Computed values

With PBEsol, we obtain for a neutral nitrogen monovacancy (site 2 of 2) in hexagonal Au1 N3 Zr4 (P63/mmc) (vs. pure elements, 48 atoms/cell) a defect formation enthalpy ΔHf of 3.93 eV.
With r2SCAN, we obtain for a neutral scandium monovacancy in tetragonal ordered Sc0.5In0.25Al0.25N (P4/mmm) (vs. pure elements, 32 atoms/cell) a defect formation enthalpy ΔHf of 9.73 eV.
Calculations on a neutral hafnium monovacancy (site 2 of 3) in orthorhombic Hf5 Nb1 Ru6 (Immm) (vs. pure elements, 24 atoms/cell) with r2SCAN-L (remark: doubtful: it includes the strain energy of another functional's geometry) yield a defect formation enthalpy ΔHf of 3.15 eV.
With AM05, we obtain for a neutral tellurium monovacancy (site 3 of 3) in monoclinic Ag2 Al1 Te3 (Cc) (vs. pure elements, 36 atoms/cell) (remark: doubtful: it includes the strain energy of another functional's geometry) a defect formation enthalpy ΔHf of 1.25 eV.
With MACE-MPA-0 (machine-learned potential), we obtain for a neutral Pb vacancy (11-fold site) in Pb4F7I (Cmcm) (24-atom cell, from the pure elements) (remark: doubtful: the cell's symmetry or starting geometry may have kept it from a lower structure) a defect formation enthalpy ΔHf of 4.92 eV.
Calculations on the neutral vacancy (site 2 of 2) in monoclinic elemental iodine (P2/c) (vs. pure elements, 32 atoms/cell) with rVV10 yield a defect formation enthalpy ΔHf of 1.20 eV.
Calculations on neutral interstitial oxygen in trigonal Cd6 S1 Se5 (P31m) (vs. pure elements, 36 atoms/cell) with SevenNet-l3i5+D3(BJ) (machine-learned potential) yield a defect formation enthalpy ΔHf of -0.08 eV.
With r2SCAN, we obtain for a neutral tin monovacancy in orthorhombic Ga2 Sn1 Ti5 (Fmmm) (vs. pure elements, 32 atoms/cell) (remark: doubtful: it includes the strain energy of another functional's geometry) a defect formation enthalpy ΔHf of 3.54 eV.
With r2SCAN, we obtain for neutral interstitial boron in tetragonal Hf3 Ir2 Mn1 (P4/mmm) (vs. pure elements, 24 atoms/cell) a defect formation enthalpy ΔHf of 0.56 eV.
With HSE06, we obtain for a neutral gold monovacancy in tetragonal Au2 Ba1 Ca1 Mg1 (I-4m2) (vs. pure elements, 25 atoms/cell) (remark: doubtful: it includes the strain energy of another functional's geometry) a defect formation enthalpy ΔHf of 1.56 eV.
With BEEF-vdW, we obtain for a neutral copper monovacancy in trigonal As4 Cu2 Fe2 Sr3 (P-3m1) (vs. pure elements, 33 atoms/cell) (remark: doubtful: it includes the strain energy of another functional's geometry) a defect formation enthalpy ΔHf of 0.39 eV.
Calculations on a neutral palladium monovacancy (site 3 of 3) in tetragonal La2 Pd4 Sc1 Si3 (P-4m2) (vs. pure elements, 30 atoms/cell) with PBEsol yield a defect formation enthalpy ΔHf of 2.15 eV.